Calculated properties

Formula, System, Theory, Remark, "Log10 of the rate constant of crossing the barrier in s⁻¹ (from the adsorbed state, 25 °C)", "Log10 of the rate constant of crossing the barrier in s⁻¹ (from the adsorbed state, 250 °C)", "Log10 of the rate constant of crossing the barrier in s⁻¹ (from the adsorbed state, 600 °C)"
"OH/H-terminated Si(100)-(2×1), one OH and one H per dimer, with the OH groups all on one side of the row", "etch step (*Si)2(*SiH)Si(OH) + HF(g) + HF(g) → (*Si)(*SiH)SiF(OH) + *SiH + HF(g) (HF breaking the Si-Si back bond, with a second HF as the proton's relay), 1.18 nm² surface cell", transition-state theory on ωB97M-V//r2SCAN+rVV10, r2SCAN+rVV10 missed its lab check on barriers, -14.6, -2.6, 3.9